compound & symmetry & system & theory & remark & result \\
\hline
gaseous Ru(CNMe) & - & name: (methyl isocyanide)ruthenium & CCSD(T)//ωB97X-D3(BJ) & not checked against measurements & vertical ionization energy 6.35 eV; adiabatic ionization energy 6.24 eV; vertical electron affinity 0.63 eV \\
Mo$_{3}$B$_{2}$ & No. 127 & - & r2SCAN+rVV10//rev-vdW-DF2 & not checked against measurements & harmonic free energy of formation at 200 °C -0.429 eV/atom; harmonic free energy of formation at 300 °C -0.431 eV/atom; harmonic free energy of formation at 400 °C -0.433 eV/atom \\